We ran PET-MAD-S 1.6 (machine-learned potential) on ordered In0.75Ga0.25Sb (P-43m) and found that its bulk modulus B is 44 GPa. We ran PBE+D3(BJ) on neutral O_i in Te6O11Br2 (Cmcm) (38 atoms per supercell) and found that its displacement d_max of the most displaced host atom is 0.156 Å. When ordered Mg0.5Zn0.5Se (P6_3mc) is calculated with PBE, the heat of formation is -0.97 eV per atom. We ran PBEsol on the RuCo (11-20) surface (R-3m) (6.4 Å thick layer) and found that its surface energy σ is 2.98 J m⁻². When NbTaLi2O6 (C2) is calculated with r2SCAN (remark: doubtful: it includes the strain energy of another functional's geometry), the heat of formation is -2.85 eV per atom. We ran r2SCAN on Al2GaScO6 (R3) and found that its electron band mass is 0.50 m_e. We ran PBEsol on a sheet of TiSe2 (+3% in-plane biaxial strain) and found that its electronic density of states near the Fermi level (within about 0.4 eV) is 0.260 states/eV per atom. We ran PBE0@PBE on a sheet of Na2H6SnO6 (R-3) (2 layers) and found that its electron affinity χ is 1.41 eV. When a sheet of TaMo3Se8 is calculated with r2SCAN, the electronic density of states near the Fermi level (within about 0.4 eV) is 0.316 states/eV per atom. We ran PET-OMat-S (machine-learned potential) on the Ga3AsSb2 (100) surface (I-4m2) (6.3 Å thick layer) and found that its surface energy σ is 0.48 J m⁻². When the β-Sn3N4 (0001) surface (3.4 Å thick layer) is calculated with PBEsol, the surface energy σ is 0.90 J m⁻². We ran PBE on Pt3Fe3TaSc (P-4m2) (biaxially strained by -1% in the (001) plane) and found that its electronic density of states near the Fermi level (within about 0.4 eV) is 0.682 states/eV per atom, its spin polarization around the Fermi energy is -73.38 % and its largest local magnetic moment (spin contribution) is 2.279 μB. We ran LDA on the (11-20) surface of InAl2N3 (P3m1) (4.9 Å film) and found that its electron affinity χ is 4.45 eV. We ran PET-MAD-S 1.6 (machine-learned potential) on Zn_Al in Al4CuRh (I422) (1 out of 16) and found that its substitution energy is 0.42 eV. When a sheet of MgGeTi2O6 is calculated with r2SCAN (remark: doubtful), the electron affinity χ is 4.11 eV. When a sheet of ordered W0.5Mo0.5S2 (Cm) (2 layers thick) is calculated with HSE06@PBE (remark: doubtful), the VBM depth below vacuum is 5.56 eV.